Computed values

Crystal  Symmetry  System  Functional  Remark  Result
Nb-1212 (Sr2GdCu2NbO8)  No. 140  155Gd Mössbauer spectrum  r²SCAN  -  Gd Mössbauer isomer shift with respect to a source in SmPd3 0.56 mm/s; Gd quadrupole coupling constant -2.43 mm/s; principal component of the electric field gradient at the gadolinium site -5.52 ×10²¹ V/m²; gadolinium electric field gradient (EFG) asymmetry parameter 0.00
MgPtPuO6  No. 163  -  r²SCAN  -  DOS effective mass m_d* of the conduction band 30 mₑ; electron effective density of states (Nc) at 300 K 4.2e+21 cm⁻³; ΔE to next CB (same spin) 0.00 eV; effective mass (holes) 20 mₑ; m_h* (DOS) 17 mₑ; hole effective density of states (Nv) at 300 K 1.7e+21 cm⁻³
Zr2Pt4AlSi3  P-4m2  -  r²SCAN  metallic, and in good metals electrons carry most of the heat  bulk-to-shear modulus ratio 2.70; longitudinal sound velocity 5.11 km s⁻¹; shear sound velocity 2.54 km s⁻¹; average sound velocity 2.85 km s⁻¹; Θ_D 335 K; lower limit of lattice thermal conductivity 0.88 W m-1 K-1
Mg4Pt7Ge6  Im-3m  -  r²SCAN  -  per-atom electron population of the occupied Pt(5d) states 9.0; mean energy of the filled platinum 5d states measured from the Fermi level -4.35 eV; per-atom electron population of the occupied Ge(4s) states 1.5; mean energy of the filled germanium 4s states measured from the Fermi level -9.59 eV; per-atom electron population of the occupied Ge(4p) states 3.1; mean energy of the filled germanium 4p states measured from the Fermi level -4.51 eV
Mg5Al2  No. 12  -  r²SCAN  -  Al 3p partial density of states at the Fermi level per eV per Al atom 0.46
ordered BaSe0.5S0.5  No. 59  -  r²SCAN+rVV10  -  mean Bader effective charge Q_B of Ba 1.45 e; mean Bader effective charge Q_B of Se -1.43 e; mean Bader effective charge Q_B of S -1.47 e
C12H16N2O4  No. 14  -  HSE06  -  computed direct gap E_g^dir 4.37 eV; computed SOC-corrected band gap 4.37 eV
PbFeBrCl4  P-1  -  r²SCAN+U+rVV10  -  electron effective mass m_e* (2° off the b-axis) 37 mₑ